Calculated properties

formula & symmetry & case & functional & remark & result \\
\hline
carbon diselenide (CSe2) & P42/mnm & at 3 GPa & HLE17 & doubtful & direction-averaged hole mass mh (harmonic mean) 0.724 m_e \\
Ruddlesden-Popper strontium orthotitanate & - & - & PBEsol+U & - & direction-averaged hole mass mh (harmonic mean) 1.444 m_e \\
Pb5CdSe3Te3 & P3m1 & biaxial ε∥ = -1.5%, (11-20) plane & PBEsol & - & direction-averaged hole mass mh (harmonic mean) 0.160 m_e; energy relative to the unstrained structure 3.543 meV/atom; average in-plane stress (tensile positive) -1.258 GPa \\
SrPbSnO4 & Cmcm & - & HLE16 & - & direction-averaged hole mass mh (harmonic mean) 1.479 m_e \\